First-principles data

formula; space group; case; theory; remark; result
Tutton salt Tl₂Mn(SO₄)₂·6H₂O; -; -; r2SCAN+U+rVV10 and HSE06; -; "frequency of the strongest IR mode 3250 cm^-1; band strength A of the most intense IR absorption 3932 km/mol; infrared intensity sum 30841 km/mol; max. polar LO freq. 3508 cm^-1"
CoFeAlO₄; P4₁22; -; r2SCAN+U; without LO-TO splitting; maximum zone-center phonon frequency (no LO-TO splitting) 718 cm^-1
Au₂GeS₃; Cmc2₁; -; r2SCAN+rVV10 and r2SCAN; -; "maximum TSM electromechanical coupling k² 0.3 %; maximum effective transverse piezoelectric stress constant of a clamped thin film 0.11 C/m²; maximum energy harvesting figure of merit 0.16 GPa"
LiB2N2H11; P21/c; -; HSE06; -; "ion-clamped dielectric constant 2.46; refraction index 1.57; birefringence 0.023; reflectance R (hν < Eg) 0.049; electronic polarisability 9.38 Å³ per formula unit"
Cd2Ge2As3P; C2; -; r2SCAN + SOC; The undoped crystal's own electrons and holes change the coefficient by 10 μV/K or more up to 10¹⁸ per cm³ at 600 K and up to 10¹⁹ at 900 K, and the second set's often at heavier doping and lower temperature too. Those values hang on the gap, and on giving electrons and holes the same relaxation time. r2SCAN usually makes a gap too narrow. HSE06 gives these bands a gap of 0.83 eV; "intrinsic σ/τ at 300 K 0.00019 ×10¹⁸ per Ω m s; intrinsic σ/τ at 600 K 0.035 ×10¹⁸ per Ω m s; intrinsic σ/τ at 900 K 0.27 ×10¹⁸ per Ω m s"
Y₂MgF₈; C2/m; p-type conduction; r2SCAN + SOC; The holes are so heavy that they may hop rather than move in bands, which the calculation assumes; "thermopower at 300 K for a doping level of 1e+18 cm⁻³ 811 uV/K; thermopower at 300 K for a doping level of 1e+19 cm⁻³ 612 uV/K; thermopower at 300 K for a doping level of 1e+20 cm⁻³ 414 uV/K; thermopower at 300 K for a doping level of 1e+21 cm⁻³ 212 uV/K"
Sr5Cu2O8; I4/mmm; -; r²SCAN; -; static relative permittivity 14
CuIn₃P₂Te₂; P-4m2; conduction electrons; r2SCAN + SOC; The undoped crystal's own electrons and holes change the coefficient by 10 μV/K or more up to 10¹⁸ per cm³ at 600 K and up to 10¹⁹ at 900 K, and the second set's often at heavier doping and lower temperature too. Those values hang on the gap, and on giving electrons and holes the same relaxation time. r2SCAN usually makes a gap too narrow. HSE06 gives these bands a gap of 0.66 eV; "maximum S²σ/τ at 300 K for abs(S) ≥ 100 μV/K 0.79 ×10¹⁰ W/(m K² s); maximum S²σ/τ at 600 K for abs(S) ≥ 100 μV/K 2.9 ×10¹⁰ W/(m K² s)"
Sr₅Co₂N₄; P4/ncc; -; r²SCAN; -; "phonon contribution to the Helmholtz free energy (T = 50 K) 43 meV per atom; phonon contribution to the Helmholtz free energy (T = 100 K) 40 meV per atom; phonon contribution to the Helmholtz free energy (T = 200 K) 23 meV per atom; phonon contribution to the Helmholtz free energy (T = 298 K) -3 meV per atom; phonon contribution to the Helmholtz free energy (T = 600 K) -124 meV per atom; phonon contribution to the Helmholtz free energy (T = 1000 K) -342 meV per atom"
OsSbTe; P2₁/c; conduction electrons; r2SCAN + SOC; The undoped crystal's own electrons and holes change the coefficient by 10 μV/K or more up to 10¹⁹ per cm³ at 900 K, and the second set's often at heavier doping and lower temperature too. Those values hang on the gap, and on giving electrons and holes the same relaxation time. r2SCAN usually makes a gap too narrow. HSE06 gives these bands a gap of 1.34 eV; "thermopower at 300 K for a doping level of 1e+18 cm⁻³ -527 uV/K; thermopower at 300 K for a doping level of 1e+19 cm⁻³ -331 uV/K; thermopower at 300 K for a doping level of 1e+20 cm⁻³ -154 uV/K; thermopower at 300 K for a doping level of 1e+21 cm⁻³ -72 uV/K"
MgZr₄O₉; C2/m; p-type conduction; r2SCAN + SOC; The holes are so heavy that they may hop rather than move in bands, which the calculation assumes; "thermopower at 900 K for a doping level of 1e+18 cm⁻³ 821 uV/K; thermopower at 900 K for a doping level of 1e+19 cm⁻³ 623 uV/K; thermopower at 900 K for a doping level of 1e+20 cm⁻³ 426 uV/K; thermopower at 900 K for a doping level of 1e+21 cm⁻³ 249 uV/K"
ZnAlCrS₄; Imma; 300 K; r²SCAN; -; "frequency at 50% cumulative lattice thermal conductivity for 100 nm grains 88 cm^-1; frequency at 90% cumulative lattice thermal conductivity for 100 nm grains 203 cm^-1"